Within r2SCAN+rVV10, cubic thallium monoiodide (space group F4̄3m, #216) is found to have a formation energy from the elements of -0.49 eV/atom. In the lab, TlI (orthorhombic, Cmcm) shows a formation enthalpy of -123 kJ/mol (298 K).
Within r2SCAN+rVV10, rhombohedral barium iridium oxide Ba₃Ir₂O₉ (space group R3̄m, #166) is found to have a formation energy from the elements of -1.97 eV/atom.
cubic calcium chromium telluride CaCr₂Te₄ (space group Fd3̄m, #227) was studied in r²SCAN, where its formation energy from the elements equals -0.73 eV/atom.
hexagonal actinium copper phosphide AcCuP (space group P6₃/mmc, #194) was studied in r²SCAN, where its formation energy from the elements equals -1.02 eV/atom.
Within r²SCAN, chalcopyrite copper thiogallate is found to have a formation energy from the elements of -0.71 eV/atom.
hexagonal zirconium iron phosphide Zr₂FeP₂ (space group P6₃/mmc, #194) (no spin) was studied in r²SCAN, where its formation energy from the elements equals -1.10 eV/atom.
KAgTe (space group Cmme) was studied in r²SCAN, where its formation energy from the elements equals -0.64 eV/atom.
Cs2CuInBr6 (space group Fm-3m) was studied in r2SCAN+rVV10, where its formation energy from the elements equals -1.33 eV/atom.
nevskite (bismuth monoselenide) was studied in r2SCAN+rVV10, where its formation energy from the elements equals -0.36 eV/atom. Experiment gives it a formation enthalpy of -48.1 kJ/mol, or -0.249 eV/atom (298.15 K, direct synthesis calorimetry).
Within GGA-PBEsol, tetragonal scandium vanadium hydride ScVH₆ (space group P4/mmm, #123) is found to have a formation energy from the elements of -0.24 eV/atom.
Within r2SCAN+U, monoclinic FeH₂O₄Si (space group Pm, #6) is found to have a formation energy from the elements of -1.85 eV/atom.
Within r2SCAN+rVV10, Co2HfSi (space group Fm-3m) is found to have a formation energy from the elements of -0.59 eV/atom.
orthorhombic intermetallic LaMg₂Ni (space group Cmcm, #63) was studied in GGA-PBE, where its formation energy from the elements equals -0.25 eV/atom.
Within r2SCAN+rVV10, rhombohedral As₇Sb (space group R3, #146) is found to have a formation energy from the elements of 0.05 eV/atom.
trigonal intermetallic YMg₅Pt₆Sn₃ (space group P31m, #157) was studied in GGA-PBE, where its formation energy from the elements equals -0.76 eV/atom.
Within r²SCAN, cubic CdCl₆Cs₂Ge (space group Fm3̄m, #225) is found to have a formation energy from the elements of -1.64 eV/atom.
TaVB4 (space group P6/mmm) was studied in r²SCAN, where its formation energy from the elements equals -0.73 eV/atom.
LiAg2VO4 (space group I-4) was studied in r²SCAN, where its formation energy from the elements equals -1.68 eV/atom.
Within r2SCAN+rVV10, orthorhombic rubidium scandium vanadium fluoride RbScVF₆ (space group Imma, #74) is found to have a formation energy from the elements of -3.61 eV/atom.
Within r2SCAN+U, triclinic rubidium copper titanium fluoride Rb₂CuTi₂F₁₂ (space group P1̄, #2) is found to have a formation energy from the elements of -3.24 eV/atom.
Within r²SCAN, hexagonal gadolinium palladium phosphide Gd₂PdP₂ (space group P6₃/mmc, #194) is found to have a formation energy from the elements of -1.52 eV/atom.
trigonal As₂BaO₈Zr (space group P3̄m1, #164) was studied in r²SCAN, where its formation energy from the elements equals -2.37 eV/atom.
Ba3Er4O9 (space group P3) was studied in r²SCAN, where its formation energy from the elements equals -3.44 eV/atom.
Within r2SCAN+rVV10, triclinic strontium nickel oxide Sr₂Ni₅O₁₂ (space group P1̄, #2) (no spin) is found to have a formation energy from the elements of -1.45 eV/atom.
Within r²SCAN, tetragonal GeO₆Ti₂ (space group P4₂/mnm, #136) is found to have a formation energy from the elements of -2.79 eV/atom.
Within r2SCAN+U, CoMnFeOsO6 (space group R3) is found to have a formation energy from the elements of -1.51 eV/atom.
tetragonal titanium silicide Ti₂Si (space group I4/mcm, #140) was studied in r²SCAN, where its formation energy from the elements equals -0.71 eV/atom.
InNb(PO4)2 (space group C2/m) was studied in r²SCAN, where its formation energy from the elements equals -2.35 eV/atom.
Within r2SCAN+D4, orthorhombic BiHO₆Se₂ (space group Cmc2₁, #36) is found to have a formation energy from the elements of -0.99 eV/atom.
Within GGA-PBE, orthorhombic tantalum iridium boride TaIrB (space group Pnma, #62) is found to have a formation energy from the elements of -0.57 eV/atom.
tetragonal intermetallic MgPdCuAu (space group P4/nmm, #129) was studied in r²SCAN, where its formation energy from the elements equals -0.41 eV/atom.
orthorhombic barium erbium nickel oxide BaEr₂NiO₅ (space group Immm, #71) was studied in GGA-PBE, where its formation energy from the elements equals -2.72 eV/atom.